When Li2Ga2SO3 in Pc is calculated with PBEsol, the mean interatomic distance between oxygen and its 4 nearest neighbouring atoms is 1.946 Å and the mean interatomic distance between sulfur and its 4 nearest neighbouring atoms is 2.301 Å.